Computed values

According to r2SCAN+rVV10, Ba3CoO5 (P4/ncc, no. 130) has an atomic volume of 16.9 A^3/atom.
According to r2SCAN+rVV10, 4H polytype of indium monoarsenide has a shear modulus G of 28 GPa and a Young's modulus E of 74 GPa. When InAs (F-43m) is measured, the shear modulus is 30.5 GPa (isotropic average) and the Young's modulus is 76 GPa (polycrystal).
According to a search for hops corrected in HSE06 (with a learned potential, which alone relaxed some or all structures), layered LiFeO2 (R-3m) has a HSE06 hybrid-functional diffusion barrier of lithium vacancies along the easiest route of 0.63 eV.
According to r²SCAN, CsHf3B9 (P-3m1) has a net magnetic moment μ of 0.00 μB per atom.
According to r²SCAN, the (0001) Li2Zr3N4 surface (P3m1, no. 156) has a γ_surf of 0.22 J m⁻².
According to r²SCAN, B3 calcium monotelluride has an E_form of -1.64 eV/atom. As measured, CaTe (B1, Fm-3m) has a formation enthalpy of -263.6 kJ/mol (298.15 K).
According to r2SCAN+U, NiNb7V7AsO32 (P1, no. 1) has a bulk modulus B0 of 226 GPa.
At the r2SCAN+rVV10 level, HgBe7Te8 (R3m, no. 160) shows a density of 5.59 g/cm^3, an energy relative to the most stable decomposition products of 38 meV per atom and a cohesion energy of 3.37 eV/atom.